Compound	Symmetry	Method	Result
tetragonal ordered Mg₀.₅Cd₀.₅Se	No. 122	r²SCAN+rVV10	elastic constant C11 63.4 GPa; elastic constant C12 46.3 GPa; elastic constant C13 46.3 GPa; elastic constant C33 64.3 GPa; elastic constant C44 23.3 GPa; elastic constant C66 23.4 GPa
hexagonal ZrTi₅	No. 189	r2SCAN	elastic constant C11 164 GPa; elastic constant C12 90.0 GPa; elastic constant C13 76.5 GPa; elastic constant C33 187 GPa; elastic constant C44 47.3 GPa
orthorhombic LaGaOS₂	No. 57	r2SCAN	elastic constant C44 49.2 GPa; elastic constant C55 19.2 GPa; elastic constant C66 48.6 GPa
orthorhombic Sc₃Te	No. 63	r2SCAN	elastic constant C44 36.7 GPa; elastic constant C55 62.9 GPa; elastic constant C66 35.9 GPa
tetragonal Ti₆ZnGa	No. 123	r2SCAN	elastic constant C11 169 GPa; elastic constant C12 75.3 GPa; elastic constant C13 85.3 GPa; elastic constant C33 170 GPa; elastic constant C44 83.6 GPa; elastic constant C66 79.8 GPa
MnZr2TiS6	R3	r2SCAN	elastic constant C11 124 GPa; elastic constant C12 52.0 GPa; elastic constant C13 61.8 GPa; elastic constant C33 137 GPa; elastic constant C44 39.5 GPa; elastic constant C14 -7.5 GPa
tetragonal NbCuGa₂	No. 123	r2SCAN	elastic constant C11 252 GPa; elastic constant C12 96.5 GPa; elastic constant C13 101 GPa; elastic constant C33 264 GPa; elastic constant C44 86.2 GPa; elastic constant C66 99.6 GPa
orthorhombic TbMnSi	No. 62	r2SCAN	elastic constant C11 172 GPa; elastic constant C12 48.7 GPa; elastic constant C13 49.0 GPa; elastic constant C22 169 GPa; elastic constant C23 62.8 GPa; elastic constant C33 111 GPa
Li4Mn3V(PO4)4	Pm	r²SCAN+U	elastic constant C46 -2.5 GPa
monoclinic C₁₀H₁₅Br₂Cl₃O	No. 4	r²SCAN+rVV10	elastic constant C11 15.3 GPa; elastic constant C12 6.5 GPa; elastic constant C13 12.7 GPa; elastic constant C22 21.2 GPa; elastic constant C23 5.8 GPa; elastic constant C33 25.3 GPa
cubic In₃(PO₄)₂	No. 220	r2SCAN	elastic constant C11 124 GPa; elastic constant C12 49.9 GPa; elastic constant C44 17.4 GPa
triclinic Ta₃S₅	No. 1	r2SCAN	elastic constant C24 16.8 GPa; elastic constant C25 -1.0 GPa; elastic constant C26 -3.1 GPa; elastic constant C34 26.2 GPa; elastic constant C35 4.2 GPa; elastic constant C36 -2.8 GPa